First-principles data

Q: What does HSE06 give for tin osmium tungsten oxide (Sn3OsWO4) (No. 160)?
A: The theoretical E_gap is 1.84 eV.

Task: estimate the PBEsol result for In2TeSe2 (No. 9).
Answer: volume 31.0 Å³ per atom

Task: estimate the HSE06 result for copper gold niobium selenide (Cu2AuNbSe4) (No. 111).
Answer: theoretical minimum vertical gap between the valence and conduction bands 2.51 eV

Q: What does r2SCAN give for intermetallic LaLu2Ag (No. 123)?
A: The volume is 28.1 Å³ per atom.

Q: What does r2SCAN give for NaMgSb (Pnma)?
A: The mass density is 3.56 g/cm^3 and the cohesive energy of the solid is 2.44 eV/atom.

Task: estimate the vdW-DF3-opt2 result for β-InSe.
Answer: mass density 5.41 g/cm^3 and decomposition energy (negative if stable) -16 meV atom⁻¹
When InSe (P63/mmc) is measured, the density is 5.55 g/cm³ (hexagonal).

Task: estimate the r²SCAN+rVV10 result for RhI3 (P-1).
Answer: formation enthalpy -0.30 eV/atom
Experiment gives RhI3 (C2/m) a formation enthalpy of -40 kcal/mol (298 K).

Q: What does r2SCAN give for La2SF4 (R-3m)?
A: The formation enthalpy is -4.06 eV/atom.